{"formula": "HgCdSbBr", "sg": "Pmma", "xc": "r²SCAN+D4", "energy of formation [eV/atom]": -0.39}